First-principles data

| formula | space group | system | functional | remark | volume per atom [Å3/atom] |
|---|---|---|---|---|---|
| Ti₄WV₃C₄ | R3m | - | GFN1-xTB (tight binding) | - | 11.2 |
| F | I4/m | - | HSE06+D3 | doubtful: two programs disagree under rVV10 | 17.6 |
| ordered Si₀.₅Ge₀.₅N | Pmn2₁ | - | vdW-DF2 | - | 14.5 |
| Pb₃S₂BrCl | Cm | - | mBEEF | - | 33.0 |
| TiSi₃C₄ | Pmm2 | - | MS1 | - | 11.1 |
| Ba3SnN | Pm-3m | - | LAK | - | 35.4 |
| HfRu2P2 | I4/mmm | - | r2SCAN | - | 14.5 |
| antiperovskite La3InO | Pm-3m | at 1.5 GPa | MACE-MPA-0 (machine-learned potential) | - | 25.4 |